Calculated properties

IrCu (space group No. 221) by GGA-PBEsol → volume 12.7 Å³ per atom
Hf2NbNiSi4 (space group Pm) by DFT-LDA (remark: doubtful: it includes the strain energy of another functional's geometry) → ΔEf -0.58 eV per atom